When Eu₄GePrSi₂ (I4/mcm) is calculated with PBE+U, the ΔH_f is -0.49 eV atom⁻¹.
We ran PBE on O₅TiW (Amm2) (remark: doubtful: it includes the strain energy of another functional's geometry) and found that its ΔH_f is -2.46 eV atom⁻¹.
We ran SevenNet-0 (machine-learned potential) on CuIn₂ (R3m) and found that its ΔH_f is 0.09 eV atom⁻¹.
Experiment gives SiC (P63mc) a formation enthalpy of -66.6 kJ/mol, or -0.345 eV/atom (4H). When 4H-silicon carbide (input structure: variant 1 in space group P63mc) is calculated with PBEsol, the ΔH_f is -0.27 eV atom⁻¹.
We ran PBE on In₂O₆PbZn (P6̄m2) and found that its ΔH_f is -1.13 eV atom⁻¹.
We ran LDA on AgAuNiPd (Cm) (remark: doubtful: it includes the strain energy of another functional's geometry) and found that its ΔH_f is 0.11 eV atom⁻¹.
We ran SCAN on SnSb (tin antimonide) (P6/mmm) and found that its ΔH_f is 0.10 eV atom⁻¹.
We ran PW91 on spinel magnesium indium oxide (Fd3̄m) and found that its ΔH_f is -1.96 eV atom⁻¹.
When C₂HfTa (Pm) is calculated with PBE, the ΔH_f is -0.87 eV atom⁻¹.
When CoLa₂PdSi₄ (Amm2) is calculated with PBEsol, the ΔH_f is -0.77 eV atom⁻¹.
When Ga2SbAs (P-4m2) is calculated with r2SCAN, the ΔH_f is -0.31 eV atom⁻¹.
We ran PET-OMAD-S+D3(BJ) (machine-learned potential) on CaSc₂Si₂ (P4mm) and found that its ΔH_f is -0.21 eV atom⁻¹.
When AlGaNSb (Cm) is calculated with PBE+D3(BJ) (remark: doubtful: it includes the strain energy of another functional's geometry), the ΔH_f is -0.32 eV atom⁻¹.
When TiRuWN3 (Pm) is calculated with r2SCAN, the ΔH_f is -0.57 eV atom⁻¹.
We ran PBEsol on Cd2STe (P3m1) and found that its ΔH_f is -0.45 eV atom⁻¹.
When MoN₃W₂ (I4/mmm) is calculated with MACE-MPA-0 (machine-learned potential), the ΔH_f is -0.14 eV atom⁻¹.
We ran MACE-MPA-0+D3(BJ) (machine-learned potential) on AlInN₄Y₂ (R3m) and found that its ΔH_f is -1.10 eV atom⁻¹.
When C₂WZr (P3m1) is calculated with PBE (remark: doubtful: it includes the strain energy of another functional's geometry), the ΔH_f is -0.05 eV atom⁻¹.
We ran PBE+U on LuEu4Mo2B7 (Cmmm) and found that its ΔH_f is 0.28 eV atom⁻¹.
We ran PET-MAD-S 1.6 (machine-learned potential) on As₂Sc₂Te₃ (R3̄m) (remark: doubtful: it includes the strain energy of another functional's geometry) and found that its ΔH_f is -0.09 eV atom⁻¹.
We ran optB88-vdW on RuMoP (P-62m) (remark: doubtful: it includes the strain energy of another functional's geometry) and found that its ΔH_f is -0.16 eV atom⁻¹.
When Cs3Mn2CrF12 (Amm2) is calculated with PBEsol, the ΔH_f is -2.66 eV atom⁻¹.
We ran r2SCAN+rVV10 on KLiO₆Ta₂ (Pmm2) (remark: doubtful: it includes the strain energy of another functional's geometry) and found that its ΔH_f is -2.96 eV atom⁻¹.
When Ca₂O₆ReTi (Fm3̄m) is calculated with r2SCAN (remark: doubtful: it includes the strain energy of another functional's geometry), the ΔH_f is -2.77 eV atom⁻¹.
We ran RPBE on HfZrSi2O8 (I-4m2) (remark: doubtful: it includes the strain energy of another functional's geometry) and found that its ΔH_f is -2.88 eV atom⁻¹.
When C₄MoNbTa₂ (R3m) is calculated with PET-OMat-S (machine-learned potential), the ΔH_f is -0.42 eV atom⁻¹.
When In3Al3AsSb5 (P3m1) is calculated with LDA, the ΔH_f is -0.11 eV atom⁻¹.
When CsVMo2O8 (P-3m1) is calculated with WC (remark: doubtful: it includes the strain energy of another functional's geometry), the ΔH_f is -2.16 eV atom⁻¹.
We ran PBEsol on AlAs₄Ga₄N (R3m) and found that its ΔH_f is -0.19 eV atom⁻¹.
When Ba₂HfO₆Pb (P4/mmm) is calculated with r2SCAN, the ΔH_f is -2.78 eV atom⁻¹.
When Ge3HfO8 (C2/m) is calculated with MACE-MPA-0+D3(BJ) (machine-learned potential), the ΔH_f is -2.30 eV atom⁻¹.
We ran r2SCAN on HfZr3N4 (R-3m) (remark: doubtful: it includes the strain energy of another functional's geometry) and found that its ΔH_f is -1.99 eV atom⁻¹.